Nb4AuInC2 (No. 187) by r²SCAN → plasma frequency 3.63 eV, rms Fermi velocity 4.50 ×10⁵ m/s, resistivity times mean free path 18.3 ×10⁻¹⁶ Ω m², lowest plasma frequency 2.56 eV, highest plasma frequency 4.06 eV, resistivity times mean free path along best axis 14.3 ×10⁻¹⁶ Ω m²
CuZn2Ga (No. 123) by r²SCAN → field gradient Vzz (Cu) -2.01 ×10²¹ V/m², field gradient's asymmetry (Cu) 0.00, quadrupole coupling size (Cu) 10.7 MHz, highest NQR line (Cu) 5.34 MHz, field gradient Vzz (Zn) -4.06 ×10²¹ V/m², field gradient's asymmetry (Zn) 0.00